ordered Hg0.2Zn0.8Te (space group I-4) was studied in PET-OMAD-S (machine-learned potential), where its Hill-averaged shear modulus GH equals 20.22 GPa, its E_VRH equals 53.05 GPa, its C11 equals 68.93 GPa, its C12 equals 32.96 GPa, its C13 equals 38.80 GPa and its C33 equals 63.78 GPa. Within Stillinger-Weber (force field), Zn3Hg2S4Se (space group Imm2) is found to have a Hill-averaged shear modulus GH of 22.83 GPa, an E_VRH of 62.16 GPa, a Poisson's ratio (Hill) of 0.362, a polycrystalline longitudinal sound velocity of 4.200 km s⁻¹, a transverse sound velocity vt of the polycrystalline aggregate of 1.956 km s⁻¹ and an elastic Debye temperature θD of 232.7 K. Within PET-OMAD-S (machine-learned potential), rock-salt HfC (space group Fm-3m) is found to have a Hill-averaged shear modulus GH of 160.0 GPa, an E_VRH of 388.8 GPa, a C11 of 513.5 GPa, a C12 of 84.03 GPa, a C44 of 131.2 GPa and a highest Γ-point phonon frequency of the simulation cell of 562.1 cm⁻¹. Measurements on it find a shear modulus of 179 GPa (ceramic, 298 K, self-bonded sintered compact), a Young's modulus of 460 GPa, a C11 of 500 GPa (B1 NaCl, 298 K), a C12 of 114 GPa (B1 NaCl, 298 K) and a C44 of 180 GPa (B1 NaCl, 298 K). KYSSe (space group R3m) was studied in PET-OMat-S (machine-learned potential), where its Hill-averaged shear modulus GH equals 25.41 GPa, its E_VRH equals 62.77 GPa, its C11 equals 81.55 GPa, its C12 equals 22.26 GPa, its C13 equals 21.08 GPa and its C33 equals 65.74 GPa. Within Stillinger-Weber (force field), Zn6S3Se2Te (space group P31m) is found to have a Hill-averaged shear modulus GH of 34.54 GPa, an E_VRH of 90.71 GPa, a C11 of 126.0 GPa, a C12 of 59.43 GPa, a C13 of 54.36 GPa and a C33 of 140.0 GPa. Within DFT (PBEsol), AlInAsBi (space group Pmm2) is found to have a Hill-averaged shear modulus GH of 22.80 GPa, an E_VRH of 59.21 GPa, a Poisson's ratio (Hill) of 0.299, a polycrystalline longitudinal sound velocity of 3.658 km s⁻¹, a transverse sound velocity vt of the polycrystalline aggregate of 1.960 km s⁻¹ and an elastic Debye temperature θD of 210.2 K. Within rVV10, As3PTe6 (space group Cm) is found to have a Hill-averaged shear modulus GH of 17.85 GPa, an E_VRH of 44.36 GPa, a highest Γ-point phonon frequency of the simulation cell of 257.5 cm⁻¹, a ΔE_mix vs. C2/m As2Te3 and C2/m P2Te3 of 2.172 meV atom⁻¹ and a Poisson's ratio (Hill) of 0.242. HgZn3Te3S (space group Cm) was studied in DFT (PBEsol), where its Hill-averaged shear modulus GH equals 20.65 GPa, its E_VRH equals 54.58 GPa, its highest Γ-point phonon frequency of the simulation cell equals 265.9 cm⁻¹, its ΔE_mix vs. Cm HgZn3S4 and Cm HgZn3Te4 equals 38.19 meV atom⁻¹, its Poisson's ratio (Hill) equals 0.322 and its polycrystalline longitudinal sound velocity equals 3.554 km s⁻¹. Within SG4, AgNa3Br3I (space group Pm-3m) is found to have a Hill-averaged shear modulus GH of 11.13 GPa, an E_VRH of 28.98 GPa, a C11 of 47.63 GPa, a C12 of 12.72 GPa, a C44 of 8.17 GPa and a highest Γ-point phonon frequency of the simulation cell of 201.4 cm⁻¹. Within DFT (PBEsol), ordered Sn0.5Ge0.125Si0.375 (space group R3m) is found to have a Hill-averaged shear modulus GH of 21.32 GPa, an E_VRH of 56.25 GPa, a C11 of 75.12 GPa, a C12 of 42.47 GPa, a C13 of 32.03 GPa and a C33 of 105.0 GPa. Within EAM (force field), CuAg2Pt3 (space group P-3m1) is found to have a Hill-averaged shear modulus GH of 53.64 GPa, an E_VRH of 146.6 GPa, a C11 of 327.6 GPa, a C12 of 181.7 GPa, a C13 of 128.1 GPa and a C33 of 201.1 GPa. Within MACE-MPA-0 (machine-learned potential), Mn2Pb2S3Te (space group Pm) (remark: not the ground state) is found to have a Hill-averaged shear modulus GH of 5.55 GPa, an E_VRH of 15.80 GPa, a Poisson's ratio (Hill) of 0.424, a polycrystalline longitudinal sound velocity of 2.799 km s⁻¹, a transverse sound velocity vt of the polycrystalline aggregate of 1.018 km s⁻¹ and an elastic Debye temperature θD of 112.0 K. MgCu4Zn (space group F-43m) was studied in PET-OMat-S (machine-learned potential), where its Hill-averaged shear modulus GH equals 36.07 GPa, its E_VRH equals 96.59 GPa, its C11 equals 135.7 GPa, its C12 equals 82.15 GPa, its C44 equals 44.05 GPa and its Poisson's ratio (Hill) equals 0.339. Within DFT (PBEsol), CsRbH4N2 (space group Pm) is found to have a Hill-averaged shear modulus GH of 7.34 GPa, an E_VRH of 18.73 GPa, a Poisson's ratio (Hill) of 0.276, a polycrystalline longitudinal sound velocity of 2.704 km s⁻¹ and a transverse sound velocity vt of the polycrystalline aggregate of 1.505 km s⁻¹. GeAlGaO4 (space group Cc) was studied in MACE-MPA-0 (machine-learned potential), where its Hill-averaged shear modulus GH equals 28.61 GPa, its E_VRH equals 73.24 GPa, its highest Γ-point phonon frequency of the simulation cell equals 912.1 cm⁻¹, its ΔE_mix vs. Ama2 GeGa2O4 and Ama2 GeAl2O4 equals 3.276 meV atom⁻¹, its Poisson's ratio (Hill) equals 0.280 and its polycrystalline longitudinal sound velocity equals 5.053 km s⁻¹. SnZn2Zr2 (space group Cmmm) was studied in PET-OMat-S (machine-learned potential), where its Hill-averaged shear modulus GH equals 38.81 GPa, its E_VRH equals 102.8 GPa, its Poisson's ratio (Hill) equals 0.324, its polycrystalline longitudinal sound velocity equals 4.472 km s⁻¹, its transverse sound velocity vt of the polycrystalline aggregate equals 2.280 km s⁻¹ and its elastic Debye temperature θD equals 284.0 K. SnRu3Hf2 (space group P-3m1) was studied in PET-OMat-S (machine-learned potential), where its Hill-averaged shear modulus GH equals 101.8 GPa, its E_VRH equals 259.5 GPa, its C11 equals 325.2 GPa, its C12 equals 122.2 GPa, its C13 equals 128.5 GPa and its C33 equals 317.5 GPa. Within PET-OMat-S (machine-learned potential), Y2Fe2BC (space group Imma) is found to have a Hill-averaged shear modulus GH of 61.29 GPa, an E_VRH of 146.1 GPa, a highest Γ-point phonon frequency of the simulation cell of 571.6 cm⁻¹, a ΔE_mix vs. P4/nmm YFeB and P4/nmm YFeC of 0.264 meV atom⁻¹, a Poisson's ratio (Hill) of 0.192 and a polycrystalline longitudinal sound velocity of 5.372 km s⁻¹. Pd2CuZn (space group C2/m) was studied in PET-OMat-S (machine-learned potential), where its Hill-averaged shear modulus GH equals 49.48 GPa, its E_VRH equals 133.0 GPa, its Poisson's ratio (Hill) equals 0.344, its polycrystalline longitudinal sound velocity equals 4.572 km s⁻¹, its transverse sound velocity vt of the polycrystalline aggregate equals 2.229 km s⁻¹ and its elastic Debye temperature θD equals 307.5 K. BiSbTe5 (space group Cm) was studied in rVV10, where its Hill-averaged shear modulus GH equals 8.38 GPa, its E_VRH equals 21.69 GPa, its highest Γ-point phonon frequency of the simulation cell equals 156.2 cm⁻¹, its ΔE_mix vs. C2/m Sb2Te5 and C2/m Bi2Te5 equals 1.332 meV atom⁻¹ and its Poisson's ratio (Hill) equals 0.295. Si6C3Sn2Ge (space group Fmm2) was studied in PET-MAD-S 1.6 (machine-learned potential), where its Hill-averaged shear modulus GH equals 57.59 GPa, its E_VRH equals 145.7 GPa, its highest Γ-point phonon frequency of the simulation cell equals 708.7 cm⁻¹, its ΔE_mix vs. Fmm2 Si2CSn and Fmm2 Si2CGe equals 2.240 meV atom⁻¹, its Poisson's ratio (Hill) equals 0.265 and its polycrystalline longitudinal sound velocity equals 6.701 km s⁻¹. VNi6In (space group P4/mmm) was studied in PET-OMat-S (machine-learned potential), where its Hill-averaged shear modulus GH equals 82.23 GPa, its E_VRH equals 213.9 GPa, its C11 equals 258.4 GPa, its C12 equals 141.2 GPa, its C13 equals 139.9 GPa and its C33 equals 250.3 GPa. Within MACE-MPA-0 (machine-learned potential), Zr4C2SSe (space group P-6m2) is found to have a Hill-averaged shear modulus GH of 99.18 GPa, an E_VRH of 247.1 GPa, a C11 of 291.9 GPa, a C12 of 90.16 GPa, a C13 of 103.1 GPa and a C33 of 281.9 GPa. Ta2Ca4O9 (space group P6_3/m) was studied in SevenNet-l3i5 (machine-learned potential), where its Hill-averaged shear modulus GH equals 46.41 GPa, its E_VRH equals 120.3 GPa, its C11 equals 199.9 GPa, its C12 equals 96.78 GPa, its C13 equals 53.21 GPa and its C33 equals 123.0 GPa.